DFT results

At the LDA level, tetragonal PbTiO3 [P4mm] (remark: doubtful: it includes the strain energy of another functional's geometry) shows an energy relative to the Pm-3m structure of -15.06 meV/atom.